RPBE//r2SCAN+rVV10 predicts that the reaction HfCl* + 3 F* → Hf vacancy + HfF3Cl(g) at a top Hf atom (originally bonded to already come out onto the surface, 6.3 Å from its site, and has 6 F) on fluorinated m-HfO2(-111) with 18.3 F/nm² (rebuilt surface structure, A_cell = 1.31 nm²) (remark: not checked against measurements; the surface has many rebuilt forms, and lower ones may exist; the surface is metastable, as it has a lower form) has a desorption energy (E_des) of the etch product of 0.94 eV.
HSE06-D3(BJ)//r2SCAN+rVV10 predicts that the reaction Ga(hfac)2* + F* → GaF(hfac)2(g) at the added Ga atom (originally bonded to 6 F) on GaF3(01-12) with one added GaF3 unit (2.01 nm² cell) (remark: not checked against measurements) has a desorption energy (E_des) of the etch product of 2.61 eV.
rev-vdW-DF2//r2SCAN+rVV10 predicts that the reaction AlCl* + 2 F* → Al vacancy + AlF2Cl(g) at a top Al atom (originally bonded to 3 O and 3 F) on fluorinated α-Al2O3(0001) with 15.3×10¹⁴ F/cm² (1.37 nm² slab cell) (remark: not checked against measurements) has a desorption energy (E_des) of the etch product of 3.14 eV.
RPBE//r2SCAN+rVV10 gives the reaction HfBr3* + F* → HfFBr3(g) at the added Hf atom (originally bonded to 6 F) on HfF4(100) surface with one added formula unit of HfF4 (1.52 nm² slab cell) (remark: not checked against measurements) a desorption energy (E_des) of the etch product of -0.56 eV.